DFT results

| Compound | Symmetry | Theory | Result |
|---|---|---|---|
| K<sub>5</sub>AuO<sub>2</sub>Se | P4/mmm, No. 123 | r2SCAN + SOC | spin splitting of the valence band 0.00 meV; k-linear spin-splitting coefficient of the valence band 0.00 eV Å; conduction-band spin splitting 0.00 meV; k-linear conduction-band spin-splitting coefficient 0.00 eV Å |
| YTe<sub>2</sub>Se | Cmcm, No. 63 | r2SCAN+rVV10 | optical dielectric constant (real part, 633 nm) -4.5; optical dielectric constant (imaginary part, 633 nm) 2.3 |
| Ag<sub>3</sub>ReI<sub>2</sub>Cl<sub>6</sub> | C2/m, No. 12 | r2SCAN+rVV10 | Re magnetic moment 1.45 μB; I magnetic moment -0.05 μB |
| CrFeB<sub>3</sub> | Cmcm, No. 63 | r²SCAN | resistivity × MFP, worst axis 27.0 ×10⁻¹⁶ Ω m² |